Computed values

[PBE] rhombohedral NNb2O (R-3m, rhombohedral): density of states within about 0.2 eV of the Fermi level = 0.513 states/eV per atom, mean Fermi velocity = 5.024 10⁵ m/s
[r2SCAN] tetragonal CsO2: density of states within about 0.2 eV of the Fermi level = 2.295 states/eV per atom, mean Fermi velocity = 0.938 10⁵ m/s